crystal & space group & system & functional & result \\
\hline
TaSc4N5 & Immm & - & Eliashberg theory (on r2SCAN's linear response, with PBEsol's spin-orbit correction) & coherence length without defects in r2SCAN, with any correction for spin-orbit coupling 80 nm; product of λ and the phonons' mean square energy in r2SCAN, with any correction for spin-orbit coupling 922 meV²; logarithmic mean energy of the phonons that couple 19.7 meV \\
CuSb & P63/mmc & - & r2SCAN & density 7.97 g/cm³; energy above competing phases 38 meV/atom; states at Fermi level 0.44 per eV per atom \\
V3C & Immm & - & r2SCAN & energy of formation -0.23 eV/atom \\
AgSbTeO6 & P-31c & - & r2SCAN & volume 13.8 Å³/atom \\
Ba2Mg3F10 & C2/m & - & r2SCAN & density 4.51 g/cm³; energy above competing phases -3 meV/atom; cohesive energy 5.19 eV/atom \\
BiY2O2 & I4/mmm & - & r2SCAN+rVV10 & bulk modulus 79 GPa \\
SnGeO3 & R-3 & temperature: 900, bands: hse06, doping: 21 & Boltzmann transport with scattering in proportion to the density of states (r2SCAN's bands fitted to HSE06's, with spin-orbit coupling) & Seebeck coefficient with 10²¹ electrons per cm³ at 900 K, with scattering in proportion to the density of states -131 μV/K \\
Mg2MnWO6 & R3 & (10-17) surface & r2SCAN+U & surface energy 1.10 J/m2 \\
Li2Si3O7 & Pbcm & - & r2SCAN & net moment 0.00 μB/atom \\
Al7Mg & Fm-3m & - & r2SCAN, from the optical spectrum & plasma energy of the free electrons 10.03 eV \\
wurtzite-derived Zn2PN3 & - & - & r2SCAN & static permittivity 10.4 \\
SnMgP2 & I-42d & - & ensemble Monte Carlo (on r2SCAN's valleys corrected by HSE06) & fall of the electrons' velocity between the field of its maximum and twice that field 29 %; maximum drift velocity of electrons 1.40 10⁷ cm/s; field at which electrons reach 90% of their maximum velocity 15 kV/cm; electron mobility along the field by Monte Carlo 1400 cm²/(V s); field at the electrons' peak velocity 22 kV/cm; mean energy of electrons at 100 kV/cm 0.323 eV \\